DFT results

When Al9CaMg2 [R-3m] is calculated with r2SCAN, the mean Bader basin volume (Ca) is 14.4 Å³, the mean Bader basin volume (Mg) is 7.4 Å³ and the mean Bader basin volume (Al) is 22.1 Å³.
When VMoP2 [P-3m1] is calculated with r2SCAN, the mean Bader basin volume (V) is 9.3 Å³, the mean Bader basin volume (Mo) is 13.3 Å³ and the mean Bader basin volume (P) is 16.3 Å³.
When La3Ni6P5 [Pmmn] is calculated with r2SCAN, the mean Bader basin volume (La) is 19.6 Å³, the mean Bader basin volume (Ni) is 12.2 Å³ and the mean Bader basin volume (P) is 18.2 Å³.
We ran r2SCAN+rVV10 on C37H18Cl12O6P2 [R3] and found that its mean Bader basin volume (C) is 10.2 Å³, its mean Bader basin volume (H) is 6.6 Å³, its mean Bader basin volume (P) is 4.5 Å³, its mean Bader basin volume (O) is 13.7 Å³ and its mean Bader basin volume (Cl) is 30.1 Å³.
We ran r2SCAN on HfRhIrSn [I-4m2] and found that its mean Bader basin volume (Hf) is 12.3 Å³, its mean Bader basin volume (Rh) is 17.7 Å³, its mean Bader basin volume (Ir) is 21.0 Å³ and its mean Bader basin volume (Sn) is 16.2 Å³.
When CoPd2Pt5 [I4/mmm] is calculated with r2SCAN, the mean Bader basin volume (Co) is 9.6 Å³, the mean Bader basin volume (Pd) is 14.2 Å³ and the mean Bader basin volume (Pt) is 16.1 Å³.
When Co4MgO28P8 [P1] is calculated with r2SCAN+U, the mean Bader basin volume (Mg) is 5.7 Å³, the mean Bader basin volume (Co) is 7.6 Å³, the mean Bader basin volume (P) is 2.8 Å³ and the mean Bader basin volume (O) is 15.3 Å³.
When O4Se3Yb4 [C2/m] is calculated with r2SCAN, the mean Bader basin volume (Yb) is 13.5 Å³, the mean Bader basin volume (O) is 13.5 Å³ and the mean Bader basin volume (Se) is 28.8 Å³.
We ran r2SCAN on Mg8PdSi2 [C2/m] and found that its mean Bader basin volume (Mg) is 8.1 Å³, its mean Bader basin volume (Pd) is 56.1 Å³ and its mean Bader basin volume (Si) is 46.7 Å³.
We ran r2SCAN on CeI3O9 [P2_1/c] and found that its mean Bader basin volume (Ce) is 17.3 Å³, its mean Bader basin volume (I) is 16.5 Å³ and its mean Bader basin volume (O) is 15.3 Å³.
We ran r2SCAN+rVV10 on C13H8N2OTe [C2] and found that its mean Bader basin volume (C) is 10.5 Å³, its mean Bader basin volume (H) is 6.6 Å³, its mean Bader basin volume (O) is 18.7 Å³, its mean Bader basin volume (N) is 15.7 Å³ and its mean Bader basin volume (Te) is 30.4 Å³.
We ran r2SCAN on PdP2O7 [P21/c] and found that its mean Bader basin volume (Pd) is 10.7 Å³, its mean Bader basin volume (P) is 2.9 Å³ and its mean Bader basin volume (O) is 14.6 Å³.